With DD-r2SCANH, we obtain for Na2LiRhCl6 (R3, rhombohedral) (+1.6% strain along the [0001] axis, no transverse cell relaxation) a computed min. direct gap of 5.702 eV. With TASK, we obtain for ordered MgS0.5Se0.5 (R-3m, rhombohedral) (+1% (0001) biaxial strain) a computed min. direct gap of 5.111 eV. Calculations on titanium monoselenide (P63/mmc, hexagonal) ([0001] axis strained uniaxially by -1%) with r²SCAN yield a mean density of states in a window of roughly ±0.2 eV centred on EF of 0.668 states/eV per atom, a ⟨vF⟩ of 2.320 10⁵ m/s, a strain energy of 1.104 meV per atom and a stress along the uniaxial loading direction (positive for tension) of -1.811 GPa. Calculations on Ga2Al2As3Sb (C2, monoclinic) (-1% (001) biaxial strain) with PET-OMAD-S+D3(BJ) (machine-learned potential) (remark: without LO-TO splitting) yield a highest phonon wavenumber at q = 0 (without LO–TO splitting) of 365 cm-1.